Calculated properties

When CuGaBTe4 in I-4 (-3% uniaxial strain along [001], other dimensions held) is calculated with DFT-PBEsol, the computed energy band gap is 0.00 eV.

We ran DFT-HSE06 on Sr2ScTaO6 in P4/mmm and found that its computed energy band gap is 2.62 eV.